Computed values

With rev-vdW-DF2, we obtain for W in place of one Si atom 0.4 Å below the Si-terminated TaSi2(10-12) surface a W height above the topmost atoms of the clean surface of -0.18 angstrom, a Δr(W) relative to the lattice site of 0.24 angstrom, a nearest-neighbor W–Si distance of 2.56 angstrom, a nearest-neighbor W–Ta distance of 2.66 angstrom, a partial charge on W from Bader analysis of -0.19 e and a maximum host-atom displacement of 0.48 angstrom.
Calculations on an In atom (bonded to 5 O at 2.11 to 2.16 Å) in amorphous In-Zn-O with In:Zn = 1:3 (non-defective cell, melt-quench realization 4) with r2SCAN (remark: such values missed their lab check, which had only other elements; a learned potential made the glass) yield a ¹¹⁵In NMR quadrupolar coupling parameter C_Q of 216 MHz and an EFG asymmetry parameter η of 0.71.
With RPBE, we obtain for Cd on Sc's site in L12 Al3Sc (Pm-3m) (remark: not checked against measurements) a V_rel of 7.3 Å^3, a biaxial strain coefficient of the formation energy, (001) plane, tensile strain positive of -59 meV/% and a formation energy change per unit tensile strain under [100] uniaxial stress of -24 meV/%.
Calculations on off-center O on the W site in WSi₂ (I4/mmm) with PBEsol + defect scattering theory (remark: not checked against measurements; only the initial slope, as a whole at.% may add far less) yield an orientationally averaged specific residual resistivity (dilute limit) of 72.0 μΩ cm per at.%.
With r2SCAN, we obtain for polar orthorhombic (Pca21) HfO2 with Si on 6.25% of the cation sites (clamped to the polar phase's (111) plane at -2% biaxial strain, in its own lowest orientation, one quasi-random Hf30Si2O64 cell) (remark: not checked against measurements) a shortest edge length of the pseudo-cubic unit cell of 4.963 angstrom, a length of the middle pseudocubic axis of 5.002 angstrom and a longest pseudocubic lattice constant of 5.279 angstrom.
Calculations on Ta migration by the vacancy mechanism in W2N (I41/amd) (on W's site, paired with a vacancy of W) with optB86b-vdW on r2SCAN geometries (remark: not checked against measurements; may be off by 1 eV or more, as the host rearranges round the W vacancy; the host's order may not be its lowest; a lower path may be missing; activation energies built on it missed their lab check) yield a diffusion barrier along [100] of 5.44 eV, an upper bound on the migration barrier for three-dimensional diffusion of 6.01 eV and a highest saddle-point energy for solute jumps, relative to the most stable solute–vacancy pair of 4.86 eV.
Calculations on the gas-phase dissociation WO2(NMe2)⁺ → WO(NMe2)⁺ + O with ωB97M-V//ωB97X-D3(BJ) (remark: not checked against measurements; a ground state's spin is unsure; spin-contaminated) yield a 0 K dissociation energy of 6.39 eV.
With r2SCAN ΔSCF, we obtain for the As_{Si}–Fᵢ center in α-quartz SiO₂ (charge 0, atom: F with 1 As at 1.77 Å, part of the defect) (remark: such values missed their lab check, which had only other elements) a F 1s XPS chemical shift vs. F on the O site (q = +1) of -5.36 eV, an initial-state term of ΔEB(F 1s) (reference: F on the O site, defect charge +1) of -4.77 eV and a F 1s XPS shift due to final-state effects (referenced to fluorine substituting for oxygen in the +1 charge state) of -0.59 eV.
With B2GP-PLYP-D3(BJ)//ωB97X-D3(BJ), we obtain for the gas-phase dissociative electron attachment e⁻ + Mg(OEt)2 → Mg(OEt)⁻ + OEt (remark: not checked against measurements; a structure keeps a stray imaginary mode) a thermodynamic threshold (T = 0 K) of 2.90 eV.
With PBEsol (partly with r2SCAN force constants) + T-matrix and Boltzmann transport, we obtain for an O_{Ge} center in Ge (RTA, T = 300 K, q = -1, S = 1/2, O displaced into an interstitial-vacancy-like configuration, defect density 1e20 cm⁻³, without electron-phonon scattering) (remark: the same calculation in r2SCAN missed its lab check on dopants that give free carriers; leaves out scattering by the defect's spin or reorientation; from a small supercell, whose images affect the defect strongly; the host's gap nearly or wholly closes in this functional; rough, as an atom is too loosely held to be harmonic; the force constants are rough; sensitive to a small gap between the defect's levels) a phonon frequency at 50% cumulative lattice thermal conductivity of 0.78 THz and a phonon MFP Λ at κ_cum/κL = 50% of 440 nm.
Calculations on a Cl atom (bonded to 3 Ru of the surface; one of 4 alike) of reacted SnCl4 (split into Sn (on Ru) and 4 × Cl (on Ru)) on adsorbate-free Ru (0001) facet (0.99 nm⁻² coverage) with r2SCAN+rVV10 (remark: other products may be lower) yield a minimum Cl–Ru bond distance to the substrate of 2.46 angstrom, a length of the longest bond from chlorine to surface ruthenium of 2.53 angstrom and a vertical distance above the highest heavy atom of the adsorbate-free surface of 2.0 angstrom.
With ωB97M-V//ωB97X-D3(BJ), we obtain for the gas-phase dissociation InMe2(OSiH3)⁺ → InMe(OSiH3)⁺ + CH3 (remark: not checked against measurements) a 0 K dissociation energy of 0.61 eV.
Calculations on single Au atom on freestanding monolayer 1H-WS₂ with an O_S substitutional defect in the upper face (at the saddle point for penetration through the sheet) with r2SCAN+rVV10 yield an out-of-plane position relative to the sheet centre plane of -0.13 angstrom, a net atomic charge of Au from Bader analysis of -0.24 e, an atomic moment of gold by Hirshfeld analysis of 0.08 μB, a total spin moment M_tot of 1 μB, a shortest gold–sulfur distance of 2.33 angstrom and a shortest gold–tungsten distance of 2.41 angstrom.
Calculations on the gas-phase reaction ScCp2(OH) → ScCp2 + OH with CCSD(T)//PBE0-D3(BJ) (remark: not checked against measurements) yield a bond strength as the dissociation enthalpy at T = 298 K of 499.0 kJ/mol.
Calculations on the reaction Hacac → acac* + H* (by O-H scission; Hacac = acetylacetone (enol)) on native oxide of molybdenum, modeled as amorphous MoO₃ with 4.1 OH per nm² (in-plane cell area 1.46 nm²) with r2SCAN+rVV10 (remark: one patch of a glass that a learned potential made) yield a dTS(H–O) of the bond formed in the reaction of 1.21 angstrom, a dTS(O–Mo) of the bond formed in the reaction of 1.93 angstrom, a dTS(O–H) of the bond cleaved in the reaction of 1.19 angstrom and a lower bound on the saddle-point imaginary frequency of 436 cm⁻¹.
Calculations on a C atom (bonded to 3 H and C; one of 4 alike) of gaseous tetraethyltin (SnEt4) (molecule in isolation) with RPBE ΔSCF on r2SCAN+rVV10 geometries yield a C 1s BE (vs. E_vac, one-point calibration to experiment) of 290.30 eV and a C 1s CLS relative to C coordinated to 4 H in an isolated CH₄ molecule of -0.54 eV.